First-principles data

Q: What does r2SCAN meta-GGA give for gold incorporated on the germanium sublattice (Au_Ge) in zinc-blende Ge₀.₅Si₀.₅ (ordered model, q = -1) (remark: rough, as its electronic state depends on the k-points)?
A: The off-centre shift of gold relative to the lattice site is 0.05 Å.

Q: What does r2SCAN meta-GGA give for gold incorporated on the magnesium sublattice (Au_Mg) in rock-salt magnesium oxide (q = +1, 2 unpaired spins)?
A: The off-centre shift of gold relative to the lattice site is 0.00 Å.

Q: What does r2SCAN meta-GGA give for gold incorporated on the indium sublattice (Au_In) in zinc-blende indium phosphide (charge state 0, 2 unpaired spins)?
A: The off-centre shift of gold relative to the lattice site is 0.10 Å.

Task: estimate the r2SCAN meta-GGA result for Au on Ge's site in diamond-cubic Ge (Fd-3m) (charge -1) (remark: rough, as its electronic state depends on the k-points).
Answer: off-centre shift of gold relative to the lattice site 0.04 Å